With HSE, we obtain for the (10-11) surface of NiPdF6 (R-3) (ending in half a plane of Ni over F, from the bulk band edges) an electron affinity of 7.25 eV.
Calculations on the stannite-type Cu₂HgSiTe₄(110) surface (Te-terminated, with 2 Cu beneath, from the bulk band edges) with HSE yield an electron affinity of 4.80 eV.
Calculations on the (112̄0) facet of calciotantite (CaTa₄O₁₁) (terminated by 2 O, with half a plane of O, 2 Ta, 2 O, Ta and 2 O beneath, from the bulk band edges) with r²SCAN yield an electron affinity of 4.05 eV.
Calculations on the (101) surface of BaAl4Sb2O12 (I4/m) (ending in Al over 2 O, from the bulk band edges) with HSE yield an electron affinity of 1.65 eV.
Calculations on the hexagonal Na₂OsO₄(112̄0) surface (P6̄2m) (Na₃O₂-terminated, with O beneath, from the bulk band edges) with HSE yield an electron affinity of 3.10 eV.
Calculations on the monoclinic C₄H₁₆I₄N₂O₂Pb(001) surface (P2₁/c) (terminated by I (out of HI), with H, H (out of HI) and H beneath, from the bulk band edges) with HSE yield an electron affinity of 3.39 eV.
Calculations on the tetragonal Ca₄GeSe₅(130) surface (I4) (Ca₄GeSe₅-terminated, with Ca₄GeSe₅ beneath, from the bulk band edges) with r²SCAN+rVV10 yield an electron affinity of 2.34 eV.
Calculations on the double perovskite Sr₂NdBiO₆(113̄) surface (terminated by 3 O, with O beneath, from the bulk band edges) with r²SCAN (remark: 4f levels left out) yield an electron affinity of 3.73 eV.
With r²SCAN, we obtain for the rhombohedral LiNbF₆(21̄1̄6) surface (R3̄) (terminated by half a plane of F, with F, 2 F, LiNb, half a plane of F and F beneath, from the bulk band edges) an electron affinity of 4.76 eV.
Calculations on the tetragonal Ba₂Mn₂OSe₂F₂(101) surface (I4/mmm) (Ba-terminated, with F beneath, from the bulk band edges) with r²SCAN yield an electron affinity of 1.06 eV.
With r²SCAN+rVV10, we obtain for the (010) surface of BaLaAgTe3 (Cmcm) (ending in Ba over 2 Te, from the bulk band edges) an electron affinity of 2.15 eV.
With HSE, we obtain for the (11-20) surface of AgInS2 (R-3m) (ending in AgInS2 over AgInS2, from the bulk band edges) an electron affinity of 5.12 eV.
Calculations on the triclinic ScPS₄(011) surface (P1̄) (S-terminated, with S, P and Sc beneath, from the bulk band edges) with r²SCAN+rVV10 yield an electron affinity of 4.79 eV.
Calculations on the cubic VIrGe(311) surface (F4̄3m) (V-terminated, with Ge beneath, from the bulk band edges) with HSE yield an electron affinity of 3.82 eV.
Calculations on the (011) surface of K2CdSb(SH)S3 (P-1) (ending in K over SH and S, from the bulk band edges) with r²SCAN+rVV10 yield an electron affinity of 1.45 eV.
Calculations on the (001) facet of monoclinic Cs₃(HSeO₄)(SeO₄) (P2₁/m) (O-terminated, with Cs beneath, from the bulk band edges) with HSE yield an electron affinity of 1.38 eV.